First-principles data

When p-type carriers in In2GeSe [I-42d, tetragonal] is calculated with r2SCAN with spin–orbit coupling (remark: The undoped crystal's own electrons and holes change the coefficient by 10 μV/K or more up to 10¹⁸ per cm³ at 300 K, up to 10¹⁹ at 600 K and up to 10²⁰ at 900 K, and the second set's often at heavier doping and lower temperature too. Those values, of which some even have their sign reversed, hang on the gap, and on giving electrons and holes the same relaxation time. r2SCAN usually makes a gap too narrow. HSE06 gives these bands a gap of 0.43 eV), the S at carrier concentration 1e+18 cm⁻³ and T = 300 K is 416 μV K⁻¹, the S at carrier concentration 1e+19 cm⁻³ and T = 300 K is 352 μV K⁻¹, the S at carrier concentration 1e+20 cm⁻³ and T = 300 K is 185 μV K⁻¹ and the S at carrier concentration 1e+21 cm⁻³ and T = 300 K is 64 μV K⁻¹.

We ran HSE06 with spin–orbit coupling on CB electrons in Au2O(SeO3)2 [Pba2, orthorhombic] and found that its S at carrier concentration 1e+18 cm⁻³ and T = 300 K is -503 μV K⁻¹, its S at carrier concentration 1e+19 cm⁻³ and T = 300 K is -307 μV K⁻¹, its S at carrier concentration 1e+20 cm⁻³ and T = 300 K is -132 μV K⁻¹ and its S at carrier concentration 1e+21 cm⁻³ and T = 300 K is -41 μV K⁻¹.

When electrons in SrBiSbO6 [P-31c] is calculated with r2SCAN with spin–orbit coupling, the S at carrier concentration 1e+18 cm⁻³ and T = 300 K is -402 μV K⁻¹, the S at carrier concentration 1e+19 cm⁻³ and T = 300 K is -211 μV K⁻¹ and the S at carrier concentration 1e+20 cm⁻³ and T = 300 K is -73 μV K⁻¹.

When p-type carriers in AgAlSeS [Cc, monoclinic] is calculated with r2SCAN with spin–orbit coupling, the S at carrier concentration 1e+18 cm⁻³ and T = 300 K is 652 μV K⁻¹, the S at carrier concentration 1e+19 cm⁻³ and T = 300 K is 456 μV K⁻¹, the S at carrier concentration 1e+20 cm⁻³ and T = 300 K is 275 μV K⁻¹ and the S at carrier concentration 1e+21 cm⁻³ and T = 300 K is 129 μV K⁻¹.

When electrons in KZn4Sb3O12 [R3] is calculated with HSE06 with spin–orbit coupling, the S at carrier concentration 1e+18 cm⁻³ and T = 300 K is -339 μV K⁻¹, the S at carrier concentration 1e+19 cm⁻³ and T = 300 K is -156 μV K⁻¹ and the S at carrier concentration 1e+20 cm⁻³ and T = 300 K is -43 μV K⁻¹.

When CB electrons in CaTiWO6 [P-31c, trigonal] is calculated with HSE06 with spin–orbit coupling (remark: The electrons are so heavy that they may hop rather than move in bands, which the calculation assumes), the S at carrier concentration 1e+18 cm⁻³ and T = 300 K is -799 μV K⁻¹, the S at carrier concentration 1e+19 cm⁻³ and T = 300 K is -600 μV K⁻¹, the S at carrier concentration 1e+20 cm⁻³ and T = 300 K is -403 μV K⁻¹ and the S at carrier concentration 1e+21 cm⁻³ and T = 300 K is -213 μV K⁻¹.

We ran HSE06 with spin–orbit coupling on CB electrons in LiAg3O2 [Ibam, orthorhombic] and found that its S at carrier concentration 1e+18 cm⁻³ and T = 300 K is -506 μV K⁻¹, its S at carrier concentration 1e+19 cm⁻³ and T = 300 K is -309 μV K⁻¹, its S at carrier concentration 1e+20 cm⁻³ and T = 300 K is -130 μV K⁻¹ and its S at carrier concentration 1e+21 cm⁻³ and T = 300 K is -32 μV K⁻¹.

We ran r2SCAN with spin–orbit coupling on electrons in rhombohedral BaBiO3 [R-3] (remark: The undoped crystal's own electrons and holes change the coefficient by 10 μV/K or more up to 10¹⁸ per cm³ at 300 K, up to 10¹⁹ at 600 K and up to 10²⁰ at 900 K, and the second set's often at heavier doping and lower temperature too. Those values hang on the gap, and on giving electrons and holes the same relaxation time. r2SCAN usually makes a gap too narrow. HSE06 gives these bands a gap of 0.67 eV) and found that its S at carrier concentration 1e+18 cm⁻³ and T = 300 K is -405 μV K⁻¹, its S at carrier concentration 1e+19 cm⁻³ and T = 300 K is -232 μV K⁻¹, its S at carrier concentration 1e+20 cm⁻³ and T = 300 K is -80 μV K⁻¹ and its S at carrier concentration 1e+21 cm⁻³ and T = 300 K is -24 μV K⁻¹.

We ran r2SCAN with spin–orbit coupling on CB electrons in monoclinic LiYO2 and found that its S at carrier concentration 1e+18 cm⁻³ and T = 300 K is -404 μV K⁻¹, its S at carrier concentration 1e+19 cm⁻³ and T = 300 K is -214 μV K⁻¹ and its S at carrier concentration 1e+20 cm⁻³ and T = 300 K is -69 μV K⁻¹.

When CB electrons in LaYO2 [R-3m, rhombohedral] is calculated with r2SCAN with spin–orbit coupling (remark: The undoped crystal's own electrons and holes change the coefficient by 10 μV/K or more up to 10²⁰ per cm³ at 300 K, up to 10²¹ at 600 K and up to 10²¹ at 900 K, and the second set's often at heavier doping and lower temperature too. Those values hang on the overlap, and on giving electrons and holes the same relaxation time. r2SCAN can close a real gap. HSE06 gives these bands no gap), the S at carrier concentration 1e+18 cm⁻³ and T = 300 K is -13 μV K⁻¹, the S at carrier concentration 1e+19 cm⁻³ and T = 300 K is -14 μV K⁻¹, the S at carrier concentration 1e+20 cm⁻³ and T = 300 K is -23 μV K⁻¹ and the S at carrier concentration 1e+21 cm⁻³ and T = 300 K is -45 μV K⁻¹.

When electrons in SrAs3 [C2/m] is calculated with r2SCAN with spin–orbit coupling (remark: The undoped crystal's own electrons and holes change the coefficient by 10 μV/K or more up to 10²⁰ per cm³ at 300 K, up to 10²⁰ at 600 K and up to 10²⁰ at 900 K, and the second set's often at heavier doping and lower temperature too. Those values, of which some even have their sign reversed, hang on the overlap, and on giving electrons and holes the same relaxation time. r2SCAN can close a real gap), the S at carrier concentration 1e+18 cm⁻³ and T = 300 K is 16 μV K⁻¹, the S at carrier concentration 1e+19 cm⁻³ and T = 300 K is 14 μV K⁻¹, the S at carrier concentration 1e+20 cm⁻³ and T = 300 K is -13 μV K⁻¹ and the S at carrier concentration 1e+21 cm⁻³ and T = 300 K is -36 μV K⁻¹.

When CB electrons in BaAuScSe3 [P2_1/m, monoclinic] is calculated with HSE06 with spin–orbit coupling, the S at carrier concentration 1e+18 cm⁻³ and T = 300 K is -480 μV K⁻¹, the S at carrier concentration 1e+19 cm⁻³ and T = 300 K is -283 μV K⁻¹, the S at carrier concentration 1e+20 cm⁻³ and T = 300 K is -97 μV K⁻¹ and the S at carrier concentration 1e+21 cm⁻³ and T = 300 K is -19 μV K⁻¹.

We ran r2SCAN with spin–orbit coupling on CB electrons in Ruddlesden-Popper barium orthoplumbate [I4/mmm, tetragonal] and found that its S at carrier concentration 1e+18 cm⁻³ and T = 300 K is -396 μV K⁻¹, its S at carrier concentration 1e+19 cm⁻³ and T = 300 K is -206 μV K⁻¹ and its S at carrier concentration 1e+20 cm⁻³ and T = 300 K is -66 μV K⁻¹.

When CB electrons in monoclinic silver thiocyanate is calculated with r2SCAN with spin–orbit coupling, the S at carrier concentration 1e+18 cm⁻³ and T = 300 K is -564 μV K⁻¹, the S at carrier concentration 1e+19 cm⁻³ and T = 300 K is -367 μV K⁻¹, the S at carrier concentration 1e+20 cm⁻³ and T = 300 K is -181 μV K⁻¹ and the S at carrier concentration 1e+21 cm⁻³ and T = 300 K is -65 μV K⁻¹.

When p-type carriers in antifluorite dimagnesium carbide is calculated with r2SCAN with spin–orbit coupling (remark: The undoped crystal's own electrons and holes change the coefficient by 10 μV/K or more up to 10¹⁸ per cm³ at 900 K, and the second set's often at heavier doping and lower temperature too. Those values hang on the gap, and on giving electrons and holes the same relaxation time. r2SCAN usually makes a gap too narrow. HSE06 gives these bands a gap of 1.39 eV), the S at carrier concentration 1e+18 cm⁻³ and T = 300 K is 693 μV K⁻¹, the S at carrier concentration 1e+19 cm⁻³ and T = 300 K is 495 μV K⁻¹, the S at carrier concentration 1e+20 cm⁻³ and T = 300 K is 298 μV K⁻¹ and the S at carrier concentration 1e+21 cm⁻³ and T = 300 K is 114 μV K⁻¹.

When p-type carriers in Sr2AlO3F [P4/nmm, tetragonal] is calculated with HSE06 with spin–orbit coupling, the S at carrier concentration 1e+18 cm⁻³ and T = 300 K is 592 μV K⁻¹, the S at carrier concentration 1e+19 cm⁻³ and T = 300 K is 394 μV K⁻¹, the S at carrier concentration 1e+20 cm⁻³ and T = 300 K is 196 μV K⁻¹ and the S at carrier concentration 1e+21 cm⁻³ and T = 300 K is 38 μV K⁻¹.